Simulation summary

H2O/H/Si0.5Ge0.5(100)-(2×1) with 1 ML H, i.e. one H per surface dimer atom, 0.82 intact molecules per nm²; r2SCAN+rVV10 (remark: one random arrangement of the alloy); net Bader charge on the adsorbate -0.03 e; vacuum level shift on adsorption -0.06 eV
gas-phase dissociative ionization e⁻ + n-C4F9 → C2F5 + C2F4⁺ + 2 e⁻, parent molecule: nonafluorobutyl radical; PBE0-D3(BJ)//ωB97X-D3(BJ) (remark: not checked against measurements); thermochemical threshold energy at 0 K 11.17 eV
nickel monosilicide [#62], Co_Ni center; GGA-PBEsol (remark: not checked against measurements); formation energy relative to that of Co's most stable site (extreme Ni-rich limit, where a native defect costs no energy) 0.00 eV; formation energy relative to that of Co's most stable site (extreme Si-rich limit, where a native defect costs no energy) 0.00 eV; formation energy relative to that of Co's most stable site (chemical potentials midway between their two extremes) 0.00 eV
the gas-phase reaction CuH → Cu + H; a collision-limit estimate on r2SCAN-D4//PBE0-D3(BJ) (remark: not checked against measurements); log10 of an upper bound on the high-pressure rate constant in s⁻¹ (200 °C) -15.6; log10 of an upper bound on the high-pressure rate constant in s⁻¹ (300 °C) -10.3; log10 of an upper bound on the high-pressure rate constant in s⁻¹ (400 °C) -6.5
the second transition state in the aqueous cleavage of the B-O bond of B(OH)2-OSi(OH)3 (a cluster model of borosilicate glass) by NH3, 3 further explicit waters, etchant at 1 mol/L, associative path; at this point: 3 H transfers; ωB97M-V/SMD//B3LYP-D4; B-O Wiberg bond order (bond to the leaving group) 0.70; intrinsic atomic orbital charge on the central B 0.88 e; intrinsic atomic orbital charge on the leaving O -0.81 e
low-density a-InGaZnO4 (ρ = 4.75 g/cm³), O atom (bonded to 1 Ga and 2 Zn; 3.86 Å from the defect) at an O vacancy holding two H (charge +2; as one H on metal and a hydroxyl; the missing O was bonded to 2 In and 1 Ga; nearest metals Ga at 1.7 Å, In at 2.0 Å, In at 2.4 Å, Ga at 3.3 Å and Zn at 3.8 Å); r²SCAN (remark: not checked against measurements; a learned potential made the glass; without the cell's charged background, about 0.2 eV higher per unit of positive charge; with the core hole its sign may differ); initial-state O 1s binding-energy shift (relative to its element's mean in the defect-free film) 0.15 eV; initial-state O 1s binding-energy shift (relative to the same atom without the defect) 0.05 eV
single O-for-Co substitution 1.9 Å under the mixed Co–Si termination of CoSi2(110), O moves off-site on relaxation; RPBE on rescaled rev-vdW-DF2 geometries (remark: the same calculation in rev-vdW-DF2 missed its lab check on pure metals; metastable, as the impurity lies over 1 eV lower away from the site); substitution energy (O taken from gaseous H2O minus H2, Co returned to ferromagnetic solid Co) 2.21 eV; segregation energy (from the like site 3.8 Å deep, negative if this site is favored) -0.03 eV
surface reaction BH(ads) → B(ads) + H(ads) on Ni(111); optB88-vdW//rev-vdW-DF2 (remark: the same calculation in rev-vdW-DF2 missed its lab check); activation barrier from the adsorbed reactant 0.88 eV
180° domain wall parallel to (21-30) in Al0.917B0.083N (wurtzite, P6_3mc), IDB* model, kink interval 2½ cells, step mechanism: kink motion, random configurations: 1, sites: 216; r2SCAN+rVV10 (remark: not checked against measurements); wall energy 273 mJ/m²
Rh(111) with adsorbed cyclo-CH2CH2CHCHCH; r2SCAN+rVV10//rev-vdW-DF2 (remark: the same calculation in rev-vdW-DF2 missed its lab check; the slab's lower magnetic state isn't used); formation energy (against CH4(g) and H2(g)) 3.92 eV
O-vacancy defect near the interface of an amorphous HfO2 film on amorphous InGaZnO4, 6.7 Å into the amorphous InGaZnO4 from interface 2, total charge 0, reaction: the O vacancy + H2 → 2 H on its cations; HSE (remark: one path at one site in one model; may include a change elsewhere in the stack; the reactants have a lower arrangement; not checked against measurements); energy of the initial state relative to the neutral site alone and H2 in the gas 0.79 eV
AuGa2 [Fm-3m]; RPBE + Boltzmann transport with electron-phonon scattering (remark: the same calculation in r2SCAN missed its lab check on Hall coefficients for a constant mean free path); ordinary weak-field Hall coefficient at 295 K (negative if electron-like) 0.761 ×10⁻¹⁰ m³/C; phonon-limited Hall mobility at 295 K 6.5 cm²/(V s)
α-quartz SiO2(0001), 9.7 geminal silanols/nm², after 9.7 OH/nm² were exchanged for Cl, removal of one surface atom as SiCl4(g), 1.44 nm^2 surface supercell; HSE06//r2SCAN+rVV10 (remark: not checked against measurements; a rebuilt layer, which a real surface needn't reach; an upper bound); removal energy (at the easiest site found, with any ligands taken from the surface) -0.90 eV
monoclinic hafnium oxide [#14], Ti_i center, net spin moment: 1 μB for charge +3, 0 μB for charge +2; HISS (remark: the spin is unsure; a lower electronic state was found; such values missed their lab check); vertical emission energy if radiative (electron capture at charge +3) 1.70 eV; vertical photoionization energy (electron release from charge +2) 3.83 eV
the reaction P2* → 2 P* on Ir(211); harmonic transition-state theory on RPBE//rev-vdW-DF2 (remark: a pose with a barely broken bond is lower); log10 of the forward rate constant in s⁻¹ (200 °C) 12.5; log10 of the forward rate constant in s⁻¹ (300 °C) 12.5; log10 of the forward rate constant in s⁻¹ (400 °C) 12.5
CH3CO* → CH3C* + O* on Ru(0001); optB88-vdW//rev-vdW-DF2 (remark: not checked against measurements); reaction energy (each species adsorbed separately) -1.17 eV
aqueous equilibrium [Ce(H2O)9]⁴⁺ + HPO4²⁻ ⇌ [Ce(H2PO4)(OH)(H2O)6]²⁺ + 2 H2O, ligand, in any protonation state: phosphate; PBE0-D3(BJ)/SMD//B3LYP-D4 with no outer waters (remark: the same calculation in ωB97M-V/SMD missed its lab check; the method's mean absolute error on like measurements is 8.8 log units); log10 of the binding constant at 25 °C 32.9
As2Se3 [C2/m], interstitial Mg, with the pure elements as reservoirs; rev-vdW-DF2 with HSE06 band edges (remark: a lower state may be missing; not checked against measurements); formation energy with Fermi level in mid gap -1.49 eV; most stable charge with Fermi level in mid gap 2 e
gas-phase reaction WF6 + Si(OH)2(OSiH3)2 → W(OSi(OH)(OSiH3)2)F5 + HF, second reactant: a molecular model of a geminal silanol; surface modeled: silica; PBE0-D3(BJ)//ωB97X-D3(BJ) (remark: not checked against measurements); activation enthalpy at 298 K (from separated reactants, singlet path) 52.2 kJ/mol
gaseous SiF2(SMe), name: difluoro(methanethiolato)silicon; ωB97M-V without VV10//ωB97X-D3(BJ); dipole moment 2.54 D
reaction cyclo[CH(SiCl3)CHCHCHCH]* → cyclo[CH(SiCl2)CHCHCHCH]* + Cl* on Si-terminated NiSi2(111); rev-vdW-DF2 (remark: this method missed its lab check); activation barrier from the adsorbed reactant 1.34 eV; energy of the transition state relative to the gas-phase reactant -0.15 eV
reaction Cu(C2H5)* + H* → Cu* + C2H6* on Al-terminated θ-CuAl2(001); harmonic transition-state theory on optB88-vdW//rev-vdW-DF2 (remark: the same calculation in rev-vdW-DF2 missed its lab check on barriers; the surface itself rearranges); log10 of the backward rate constant in s⁻¹ (300 °C, per site at unit coverages) 2.5
alpha-alumina [#167], Mg_i center; DD-RSH-CAM (remark: a lower state may be missing; a further charge may be stable; this method missed its lab check); highest stable charge 2 e; lowest stable charge 0.00 e
AlN (10-10) surface, bare before adsorption, with 8.6 × 10¹⁴ H atoms/cm² adsorbed, 0.93 nm^2 surface supercell; HSE06//r2SCAN+rVV10; highest occupied level of the slab's upper half (relative to vacuum) -7.31 eV; lowest unoccupied level of the slab's upper half (relative to vacuum) -2.18 eV